optB88-vdW//r2SCAN+rVV10 gives the reaction O-H* + Y(MeCp)3 → O-Y(MeCp)2* + MeCpH (Y(MeCp)3 = tris(methylcyclopentadienyl)yttrium) on amorphous HfO2 surface with an OH density of 6.7 nm⁻² (1.19 nm² supercell) (remark: not checked against measurements; one patch of a glass that a learned potential made) an overall energy change of reaction from isolated reactants to isolated products of -1.89 eV.

transition-state theory on rev-vdW-DF2//r2SCAN+rVV10 gives the reaction [C3H4F3S]* + Ru(tmm)(CO)3 → [C3H4F3S]Ru(tmm)(CO)2* + CO (Ru(tmm)(CO)3 = tricarbonyl(trimethylenemethane)ruthenium) at a full inhibitor layer of CF3C2H4SH (bound by CF3C2H4SH → C3H4SF3* + ½ H2; 5.7 per nm²) on bare Ru(0001) (1.57 nm² cell, gas at 10 Pa) (remark: not checked against measurements; from a constrained structure, not a true saddle; its electronic state is in doubt; the final products' energy is unknown; with estimated vibrations) a log10 of the net turnover frequency in s⁻¹ at 150 °C, neglecting competing reactions of -118.5, a log10 of the net turnover frequency in s⁻¹ at 250 °C, neglecting competing reactions of -96.1 and a log10 of the net turnover frequency in s⁻¹ at 350 °C, neglecting competing reactions of -80.8.

optB88-vdW//r2SCAN+rVV10 gives the reaction O-H* + HfCp(NMe2)3 → O-Hf(C5H5)(NMe2)2* + HNMe2 (HfCp(NMe2)3 = (cyclopentadienyl)tris(dimethylamido)hafnium) on alpha-cristobalite SiO2(101) with 4.9 surface hydroxyls per nm² present as single silanols (1.63 nm² supercell) (remark: r2SCAN+rVV10 missed its lab check on barriers; a lower path may exist) a barrier height measured from the adsorbed state of 0.10 eV and a saddle-point energy relative to the isolated reactants of -1.19 eV.

transition-state theory on r2SCAN+rVV10 gives Mo(CO)6 adsorbed on a full inhibitor layer of benzaldehyde (bound by benzaldehyde → benzaldehyde*; 2.2 per nm²) on clean TiN(100) (1.78 nm² supercell, gas pressure 10 Pa) (remark: not checked against measurements; its electronic state is in doubt; with estimated vibrations) a log10 of the equilibrium site occupancy (fraction of sites) by the intact molecule at 250 °C, neglecting reactions of -7.3.

transition-state theory on r2SCAN+rVV10 gives the reaction C7H18NO2Si* → C3H8N* + C4H10O2Si* at a full inhibitor layer of (3-aminopropyl)triethoxysilane (bound by APTES → SiC7H18NO2* + C2H5O*; 1.3 per nm²) on W (110), bare (1.48 nm² supercell) (remark: this method missed its lab check on layers' densities and losses; the products may lie far above their lowest places; with estimated vibrations) a decadic logarithm of the reverse reaction rate constant, k in s⁻¹, at 250 °C of 6.4.

transition-state theory on optB88-vdW//r2SCAN+rVV10 predicts that tetrakis(dimethylamido)hafnium adsorbed on a full inhibitor layer of butyltrihydroxysilane (bound by Si(nBu)(OH)3 → SiC4H11O3* + ½ H2; 5.4 per nm²), less one molecule per cell, on Cu (111), bare (1.48 nm² supercell, gas pressure 10 Pa) (remark: not checked against measurements; the reference layer relaxed to a lower form; with estimated vibrations) has a log10 of the equilibrium site occupancy (fraction of sites) by the intact molecule at 250 °C, neglecting reactions of -8.3.